Simulation summary

When W2NbS6 (P-6m2, no. 187) is calculated with optB88-vdW, the calculated band gap is 0.00 eV.